{"compound": "BMgRh3", "space_group": "C2", "system": "Zn incorporated on the Mg sublattice, substituted fraction x = 1/6", "method": "optB86b-vdW", "density of states within about 0.4 eV of the Fermi level [states/eV per atom]": 0.658}
{"compound": "LaPdSn", "space_group": "P31m", "method": "DFT (r2SCAN)", "density of states within about 0.4 eV of the Fermi level [states/eV per atom]": 0.368}